With PBE+D3(BJ), we obtain for rhombohedral PbSnI4 [No. 166] a lattice parameter a of 4.508 Å and a c-axis lattice parameter of 42.06 Å. Calculations on a phosphorus-for-tin substitution (next to 1 Si and 3 Sn) in monoclinic ordered Sn0.4Si0.6 [No. 12] (substitution level 1/12) with GGA-PBEsol yield a lattice parameter a of 7.117 Å, a lattice parameter b of 4.108 Å, a c-axis lattice parameter of 17.11 Å, an average of the 4 shortest interatomic distances from the doping site of 2.477 Å and an atomic volume change ΔΩ/Ω0 of -2.009 %. With PBE+D3(BJ), we obtain for monoclinic SnSSe [No. 8] a lattice parameter a of 13.51 Å, a lattice parameter b of 3.756 Å, a c-axis lattice parameter of 8.825 Å, a ρ of 5.263 g/cc, an average nearest-neighbor distance of 2.634 Å and an angle between the a and c axes of the conventional cell of 103.9 degrees. Calculations on Bi2RuScO6 [R3] with GGA-PBEsol yield a lattice parameter a of 5.686 Å and a c-axis lattice parameter of 13.65 Å. With GGA-PBEsol, we obtain for a (110)-oriented film of Ta (tantalum) (thickness: approx. 14 Å) a lattice parameter a of 3.283 Å, a lattice parameter b of 4.643 Å, an average nearest-neighbor distance of 2.790 Å and a separation of the outermost nuclei along the surface normal of 11.41 Å. With GGA-PBE, we obtain for a silicon-for-arsenic substitution (site 1 of 2) in orthorhombic Na2LiGaAs2 [No. 64] (substitution level 1/8) a lattice parameter a of 12.14 Å, a lattice parameter b of 14.28 Å, a c-axis lattice parameter of 5.907 Å, an average of the 4 shortest interatomic distances from the doping site of 2.616 Å and an atomic volume change ΔΩ/Ω0 of 0.127 %. With r²SCAN, we obtain for Te substituting for As (site 1 of 5) in In3Ga3As5Sb [P3m1] (1 in 20) a lattice parameter a of 4.253 Å, a c-axis lattice parameter of 20.80 Å, an average of the 4 shortest interatomic distances from the doping site of 2.807 Å and an atomic volume change ΔΩ/Ω0 of 1.724 %. With GGA-PBEsol, we obtain for HfTi2N3 [P-3m1] a lattice parameter a of 3.060 Å, a c-axis lattice parameter of 7.425 Å, a ρ of 8.723 g/cc, an average nearest-neighbor distance of 2.143 Å and a min. internuclear distance of 2.119 Å. With GGA-PBEsol, we obtain for O substituting for N (site 3 of 4) in Hf2NbCN2 [Pmm2] (25% O) a lattice parameter a of 3.178 Å, a lattice parameter b of 4.462 Å, a c-axis lattice parameter of 9.627 Å, an average of the 6 shortest interatomic distances from the doping site of 2.315 Å and an atomic volume change ΔΩ/Ω0 of 0.608 %. Calculations on a hafnium-for-tin substitution in rhombohedral CdSnS3 [No. 155] (substitution level 1/6) with GGA-PBEsol yield a lattice parameter a of 6.588 Å, a c-axis lattice parameter of 17.49 Å, an average of the 6 shortest interatomic distances from the doping site of 2.540 Å and an atomic volume change ΔΩ/Ω0 of -0.378 %. With GGA-PBE, we obtain for monoclinic AgCuAl2 [No. 10] ((001) biaxial strain ε∥ = +2.4%, ordered-cell indexing) a lattice parameter a of 4.741 Å, a lattice parameter b of 2.969 Å and a c-axis lattice parameter of 4.840 Å. Calculations on trigonal ordered AlSe0.5S0.5 [No. 164] with PBE+D3(BJ) yield a lattice parameter a of 3.638 Å, a c-axis lattice parameter of 16.03 Å, a ρ of 2.983 g/cc, an average nearest-neighbor distance of 2.382 Å and an average spacing between adjacent layers of 8.014 Å.